- monoclinic Tl2PbNpS4 (space group P2/m, no. 10): r2SCAN+rVV10 Bader partial charge averaged over Tl sites 0.61 e, Bader partial charge averaged over Pb sites 1.05 e, Bader partial charge averaged over Np sites 2.01 e, Bader partial charge averaged over S sites -1.07 e
- tetragonal Ti4CoSi (space group P4/mcc, no. 124): r2SCAN nearest-neighbour Co–Co distance 2.49 Å, nearest-neighbour Si–Si distance 2.49 Å, nearest-neighbour Ti–Co distance 2.52 Å
- trigonal Cs3RbOs2O8 (space group P-3m1, no. 164): r2SCAN shifted to the HSE06 gap ordinary index n_o at 589 nm (E ⊥ c) 1.86, real part of the refractive index for E ∥ c at 589 nm 1.91
- orthorhombic Ba2YScS5 (space group Cmc2_1, no. 36): r2SCAN+rVV10 modulus of rigidity 28.9 GPa, Young's modulus of elasticity 73.4 GPa, Poisson's ratio σ 0.27, density 4.04 g cm⁻³, bulk modulus B 51.7 GPa, elastic anisotropy (universal index) 0.43
- monoclinic BaGeTe2 (space group C2/c, no. 15): r2SCAN+rVV10 magnitude of the Ge quadrupole coupling constant 37.7 MHz, frequency of the uppermost Ge NQR line 6.28 MHz, EFG V_zz (Te) 26.8 ×10²¹ V/m², EFG asymmetry (Te) 0.88
- monoclinic Rb2V3F8 (space group C2/m, no. 12): r2SCAN+U N_v at 300 K 2e+21 per cm³, energy offset ΔE to the next same-spin valence band 0.00 eV, E_VBM − E_VBM(opposite spin) 0.08 eV
- monoclinic Y4Ir4Ga (space group C2/m, no. 12): r2SCAN nearest-neighbour Ir–Ga distance 2.54 Å, nearest-neighbour Ir–Ir distance 2.59 Å, nearest-neighbour Y–Ir distance 2.87 Å
- Sr3Pd7Al2 (space group R-3m): r2SCAN (remark: metallic, and in good metals electrons carry most of the heat) B/G ratio 2.48, longitudinal sound velocity 4.30 km s⁻¹, speed of sound (transverse waves) 2.20 km s⁻¹, mean sound velocity v_m 2.47 km s⁻¹, Debye temperature (Θ_D) 273 K, minimum phonon thermal conductivity 0.67 W/m-K